{"formula": "NaICl6", "sg": "R-3", "xc": "PET-MAD-S 1.6+D3(BJ) (machine-learned potential)", "Voigt–Reuss–Hill shear modulus [GPa]": 8.43, "polycrystalline Young's modulus (Hill) [GPa]": 21.54, "single-crystal elastic constant C11 [GPa]": 27.40, "single-crystal elastic constant C12 [GPa]": 9.11, "single-crystal elastic constant C13 [GPa]": 10.85, "single-crystal elastic constant C33 [GPa]": 29.47}
{"formula": "CaPb4S5", "sg": "Immm", "xc": "PET-OMAD-S (machine-learned potential)", "Voigt–Reuss–Hill shear modulus [GPa]": 27.27, "polycrystalline Young's modulus (Hill) [GPa]": 70.11, "Poisson's ratio (Voigt–Reuss–Hill average)": 0.286, "speed of sound (longitudinal, polycrystalline) [km/s]": 3.659, "transverse sound velocity vt of the polycrystalline aggregate [km/s]": 2.004, "Debye temperature (elastic) [K]": 227.0}
{"formula": "SrCdO2", "sg": "R-3m", "xc": "PBEsol", "Voigt–Reuss–Hill shear modulus [GPa]": 41.09, "polycrystalline Young's modulus (Hill) [GPa]": 110.1, "single-crystal elastic constant C11 [GPa]": 180.4, "single-crystal elastic constant C12 [GPa]": 95.94, "single-crystal elastic constant C13 [GPa]": 77.90}
{"formula": "InGaSe3", "sg": "P63/mmc", "xc": "vdW-DF3-opt2", "Voigt–Reuss–Hill shear modulus [GPa]": 15.11, "polycrystalline Young's modulus (Hill) [GPa]": 41.69, "single-crystal elastic constant C11 [GPa]": 77.12, "single-crystal elastic constant C12 [GPa]": 66.28, "single-crystal elastic constant C13 [GPa]": 31.83, "single-crystal elastic constant C33 [GPa]": 105.5}
{"formula": "Sc6Si2Te3Se", "sg": "C2", "xc": "PET-MAD-S 1.6 (machine-learned potential)", "Voigt–Reuss–Hill shear modulus [GPa]": 45.21, "polycrystalline Young's modulus (Hill) [GPa]": 109.9, "highest Γ-point phonon frequency of the simulation cell [cm-1]": 347.7, "mixing energy relative to Sc3SiSe2 and Sc3SiTe2 in the Immm structure [meV atom⁻¹]": 10.04, "Poisson's ratio (Voigt–Reuss–Hill average)": 0.215, "speed of sound (longitudinal, polycrystalline) [km/s]": 5.153}
{"formula": "Bi3InSe3Te3", "sg": "R3m", "xc": "PET-MAD-S 1.6+D3(BJ) (machine-learned potential)", "Voigt–Reuss–Hill shear modulus [GPa]": 7.94, "polycrystalline Young's modulus (Hill) [GPa]": 22.13, "single-crystal elastic constant C11 [GPa]": 57.38, "single-crystal elastic constant C12 [GPa]": 40.50, "single-crystal elastic constant C13 [GPa]": 22.54, "single-crystal elastic constant C33 [GPa]": 40.58}
{"formula": "Ca2ScWS3O3", "sg": "P1", "xc": "PET-OMAD-S (machine-learned potential)", "Voigt–Reuss–Hill shear modulus [GPa]": 27.44, "polycrystalline Young's modulus (Hill) [GPa]": 73.11, "Poisson's ratio (Voigt–Reuss–Hill average)": 0.332, "speed of sound (longitudinal, polycrystalline) [km/s]": 4.930, "transverse sound velocity vt of the polycrystalline aggregate [km/s]": 2.471, "Debye temperature (elastic) [K]": 322.5}
{"formula": "SrCd2Br5Cl", "sg": "Cm", "xc": "PBEsol", "Voigt–Reuss–Hill shear modulus [GPa]": 4.87, "polycrystalline Young's modulus (Hill) [GPa]": 12.33, "Poisson's ratio (Voigt–Reuss–Hill average)": 0.266, "speed of sound (longitudinal, polycrystalline) [km/s]": 1.879, "transverse sound velocity vt of the polycrystalline aggregate [km/s]": 1.061}